RbAsF6 (R-3, no. 148) by HSE06@PBE → computed direct gap Eg,dir 8.088 eV
GaInO3 (R-3) by PBE0@PBE → computed direct gap Eg,dir 4.231 eV [expt.: GaInO3 (β-Ga2O3 type, C2/m): band gap = 3.3 eV (approximate)]
SnSSe (Pm, no. 6), nanosheet, 2 layers thick by r²SCAN+D3(BJ) → computed direct gap Eg,dir 1.196 eV
(11-20) Ga2AlB2P5 surface (R3m, no. 160), 7.2 Å thick by HSE06 → computed direct gap Eg,dir 1.855 eV